Calculated properties

- (2×1)-reconstructed Si(100) surface with one Si–NH2 and one Si–H per dimer, all Si–NH2 on the same side of the row, F atom (bonded to Si; 0.1 Å above the adsorbate-free surface's top heavy atom; one of 3 alike) of intact adsorbed SiF4, 0.85 nm⁻² coverage: PBEsol ΔSCF on r2SCAN+rVV10 geometries (remark: not checked against measurements) EB(F 1s) − EB(F 1s, F bonded to Si in SiF4 gas) -3.90 eV
- (001)-oriented monoclinic HfO2 after surface hydroxylation (7.6 × 10¹⁴ OH/cm² in bridging sites), surface Hf atom (bonded to 6 O, and to Cl of the adsorbate; 1.2 Å below the adsorbate-free surface's top heavy atom) beside the adsorbed product of the step O-H* + Si2Cl6 → O-Si(SiCl3)Cl2* + HCl (SiCl3 = trichlorosilyl), 0.95 nm⁻² coverage: HSE06 ΔSCF on r2SCAN+rVV10 geometries (remark: its lab check passed, but had no case like this; its calibration, in a metal, may not carry over; the product may have lower forms; less sure for a transition metal in a compound) Hf 4f7/2 core-level binding energy (CLBE, from the surface's pre-adsorption vacuum level, aligned to one measured peak) 21.81 eV
- α-cristobalite SiO2(101) surface with 4.9 single silanol groups per nm², gain peak (mostly the Si-O stretch of O bonded to Si and Zr) in the infrared difference spectrum (after less before, reacting groups only, field normal to the surface, 20 cm-1 line width) of the step O-SiMe3* + ZrCp(NMe2)3 → O-Zr(C5H5)(NMe2)2* + SiMe3(NMe2) (earlier: SiMe3(NMe2) binds at O-H and loses NMe2 as HNMe2), in-plane cell area of 1.6 nm²: r2SCAN+rVV10 (remark: not checked against measurements; the product may have lower forms) height-matched single-line IR intensity gained per simulation cell 380 km/mol
- the reactant complex of the gas-phase ligand exchange AlH(CH3)2 + SiCl(CH3)3 → AlH(CH3)Cl + Si(CH3)4, singlet: ωB97M-V//ωB97X-D3(BJ) (remark: not checked against measurements) relative enthalpy at 298 K (vs. separated reactants) -41.6 kJ/mol